r²SCAN run on amorphous InGaZnO4 of low density (5.24 g/cm³), Zn atom (bonded to 4 O and 1 H; to 4 O without the defect; 1.77 Å from the defect) at interstitial H (charge -1; as H on metal; nearest metals Ga at 1.6 Å, Zn at 1.8 Å, Ga at 3.0 Å, Zn at 3.2 Å and Ga at 3.3 Å) (remark: not checked against measurements; a learned potential made the glass; usually not the lowest form at this charge; without the cell's charged background, about 0.2 eV higher per unit of positive charge; with the core hole its sign may differ) finished: initial-state Zn 1s core-level binding energy shift relative to the Zn average in the defect-free film = -0.18 eV, initial-state Zn 1s core-level binding energy shift relative to the same atom in the defect-free structure = -0.12 eV